Calculated properties

AMSET (on r2SCAN's bands) gives MgZnGe2As4 (P2221) an electron drift mobility in the photodiode of 4490.5 cm2/V·s and a mobility μ_p of holes in the photodiode material of 411.2 cm2/V·s.

AMSET (on r2SCAN's bands) predicts that Ga5P3Se3 (#7) has an electron drift mobility in the photodiode of 225.5 cm2/V·s and a mobility μ_p of holes in the photodiode material of 56.7 cm2/V·s.